Within r2SCAN+U+rVV10, Mo9O23F8 (P1) is found to have a formation energy from the elements of -2.01 eV atom⁻¹.
MgZnSiO4 (P4122) was studied in HSE, where its formation energy from the elements equals -2.49 eV atom⁻¹.
Within r2SCAN+U, K2NiTeO6 (P-3m1) is found to have a formation energy from the elements of -1.32 eV atom⁻¹.
Within r²SCAN, BaLaCuS3 (Pnma) (non-spin-polarized) is found to have a formation energy from the elements of -2.00 eV atom⁻¹.
Within r²SCAN, La2Ti3O9 (Cm) is found to have a formation energy from the elements of -3.55 eV atom⁻¹.
Cs5As3O10 (C2) was studied in r2SCAN+rVV10, where its formation energy from the elements equals -1.83 eV atom⁻¹.
Within r²SCAN, Ta6NiPd (Pm-3) is found to have a formation energy from the elements of -0.12 eV atom⁻¹.
Within r2SCAN+rVV10, Sc4SbAs3 (Pmm2) (no spin) is found to have a formation energy from the elements of -1.17 eV atom⁻¹.
Mn6Fe4Ge5Si (Amm2) was studied in r²SCAN, where its formation energy from the elements equals -0.17 eV atom⁻¹.
Within r²SCAN, Nb3VO10 (Imm2) is found to have a formation energy from the elements of -2.75 eV atom⁻¹.
Within r²SCAN, BaPtGe (P-6m2) is found to have a formation energy from the elements of -0.86 eV atom⁻¹.
V2O5 (P4/n) was studied in HSEsol, where its formation energy from the elements equals -2.39 eV atom⁻¹. When V2O5 (Pmmn) is measured, the formation enthalpy is -373 kcal/mol (298 K).
Ta3Ru4Cd2 (I4/mmm) was studied in r²SCAN, where its formation energy from the elements equals -0.32 eV atom⁻¹.
CsAgHfTe3 (Cmcm) was studied in r2SCAN+rVV10, where its formation energy from the elements equals -0.89 eV atom⁻¹.
Within GGA-PBEsol, IrZn (P-6m2) is found to have a formation energy from the elements of -0.17 eV atom⁻¹.
Within r²SCAN, NbSbO4 (Pnna) is found to have a formation energy from the elements of -2.30 eV atom⁻¹.